DFT results

The reaction O-H* + ZrCp(NMe2)3 → O-Zr(C5H5)(NMe2)2* + HNMe2 (ZrCp(NMe2)3 = (cyclopentadienyl)tris(dimethylamido)zirconium) at a full inhibitor layer of butanethiol (bound by BuSH + OH* → C4H9S* + H2O; 3.3 per nm²) on amorphous HfO2 with 6.7 OH per nm² (1.19 nm² cell, gas at 10 Pa) was studied in transition-state theory on r²SCAN+rVV10 (remark: not checked against measurements; a surface atom is drawn up, over an unknown barrier; from a constrained structure, not a true saddle; one patch of a glass that a learned potential made; with estimated vibrations), where its log10 of net reaction events per site per second at 150 °C, disregarding competing reactions equals -16.3, its log10 of net reaction events per site per second at 250 °C, disregarding competing reactions equals -14.2 and its log10 of net reaction events per site per second at 350 °C, disregarding competing reactions equals -12.8.